Task: estimate the PBEsol+DMFT result for MgRh3B (Pm-3m).
Answer: maximum dynamically screened moment of a d shell in the paramagnetic state 0.114 μ_B, max. instantaneous d moment 1.194 μ_B and ratio of the quasiparticle effective mass to the band mass 1.208

Task: estimate the SOGGA11 result for WV2TaC4 (R3m).
Answer: mean atomic volume 10.2 Å³/atom

Q: What does SevenNet-0 (machine-learned potential) give for ZrAgZn (P-6m2) (remark: without LO-TO splitting)?
A: The highest-frequency Γ mode without LO–TO splitting is 181 1/cm.

Q: What does PBEsol give for HfCuPd3Zn (R3m)?
A: The lowest optical phonon frequency at Γ (imaginary shown as negative) is -80.91 1/cm.

Q: What does optB88-vdW+U+SOC give for Nd2AuZnSi2 (P-6m2) (at 2 gigapascals)?
A: The magnetization M is 1.12 μB per atom.

Task: estimate the HSEsol result for NbGa (Cmcm) (-1.5% biaxial strain in the (010) plane, other dimensions held) (remark: without LO-TO splitting).
Answer: highest-frequency Γ mode without LO–TO splitting 330 1/cm

Q: What does MS0 give for NiIr7 (Fm-3m)?
A: The magnetization M is 0.29 μB per atom.

Task: estimate the vdW-DF-cx result for Ca2MgTe3 (Cc) (remark: doubtful).
Answer: hole effective mass (harmonic mean over directions) 4.828 m0

Q: What does PET-OMat-S (machine-learned potential) give for YWO4 (Cmmm)?
A: The lowest optical phonon frequency at Γ (imaginary shown as negative) is -51.28 1/cm.

Q: What does r2SCAN give for CdS (P63mc) (at 3 gigapascals)?
A: The computed energy band gap is 1.65 eV.
As measured, CdS (zincblende, F-43m) at ambient pressure has a band gap of 2.53 eV (300 K, direct).

Task: estimate the PET-OMat-S (machine-learned potential) result for Ga7N3Sb4 (R3) (remark: without LO-TO splitting).
Answer: highest-frequency Γ mode without LO–TO splitting 474 1/cm

Task: estimate the rSCAN result for CsSiH3 (P21/m).
Answer: computed energy band gap 2.20 eV

Q: What does PBEsol give for ZrCuAg2 (I-4m2)?
A: The K0 is 135 GPa.

Task: estimate the HLE17 result for Sr5CaO6 (C2/m).
Answer: computed minimum direct band gap 4.484 eV

Task: estimate the r2SCAN+SOC result for Ir3Rh (P4/mmm).
Answer: near-Fermi-level density of states (DOS, window half-width ≈ 0.2 eV) 0.981 states/eV per atom and average Fermi velocity 5.477 10⁵ m/s

Task: estimate the r2SCAN result for BeHgZnTe3 (Imm2).
Answer: lowest optical phonon frequency at Γ (imaginary shown as negative) 28.28 1/cm

Task: estimate the HSE06 result for In2Te3 (R-3c) (on the lattice of Sc2Te3).
Answer: near-Fermi-level density of states (DOS, window half-width ≈ 0.2 eV) 0.065 states/eV per atom

Q: What does r2SCAN-L give for In2STeSe (Cc)?
A: The mean atomic volume is 31.5 Å³/atom.

Q: What does r2SCAN give for Al6N2P2SbAs (P1) (remark: without LO-TO splitting)?
A: The highest-frequency Γ mode without LO–TO splitting is 673 1/cm.

Task: estimate the OFR2 result for AuAg4In (P3m1) (remark: doubtful).
Answer: near-Fermi-level density of states (DOS, window half-width ≈ 0.2 eV) 0.261 states/eV per atom

Task: estimate the MS2 result for Ba2SrSeO6 (Fm-3m).
Answer: computed energy band gap 3.16 eV

Q: What does AM05 give for tetragonal SrC2 (biaxial ε∥ = +2.4%, (110) plane)?
A: The computed energy band gap is 1.55 eV.

Task: estimate the GFN1-xTB (tight binding) result for ordered AlP0.6As0.4 (Imm2).
Answer: K0 69 GPa

Task: estimate the LDA result for Ag7Sn (Fm-3m) (biaxial ε∥ = +0.5%, (111) plane).
Answer: near-Fermi-level density of states (DOS, window half-width ≈ 0.2 eV) 0.245 states/eV per atom, ΔE vs. the undeformed cell 0.571 meV per atom and average in-plane normal stress (+ tensile, − compressive) 1.084 GPa

Task: estimate the r2SCAN result for CaCdO2 (Pnma).
Answer: static relative permittivity 18.2

Task: estimate the PBEsol result for MgAg2SiS4 (I-42m) (at 4 gigapascals).
Answer: mean atomic volume 20.0 Å³/atom

Task: estimate the r2SCAN+D3(BJ) result for ordered Sc0.4Ga0.4In0.2N (Immm).
Answer: formation energy per atom -0.93 eV per atom

Task: estimate the PET-OMat-S (machine-learned potential) result for Au3Sn2In (P-6m2).
Answer: mean atomic volume 23.8 Å³/atom

Task: estimate the SevenNet-l3i5 (machine-learned potential) result for Ta2Nb2Pt (Cm) (uniaxially strained by +2.4% along [010]).
Answer: lowest optical phonon frequency at Γ (imaginary shown as negative) 85.27 1/cm

Q: What does PBEsol give for ordered PbZr0.5Ti0.5O3 (Pm) (remark: doubtful)?
A: The hole effective mass (harmonic mean over directions) is 4.015 m0.

Task: estimate the rVV10 result for Nb2TiSnS8 (P-1).
Answer: formation energy per atom -1.01 eV per atom

Q: What does HSE06 give for ordered Mg0.5Zn0.5Hf2In3 (C2/m)?
A: The near-Fermi-level density of states (DOS, window half-width ≈ 0.4 eV) is 0.311 states/eV per atom and the E_mix (ref. MgHf2In3 and ZnHf2In3, both Cmmm) is 3.507 meV per atom.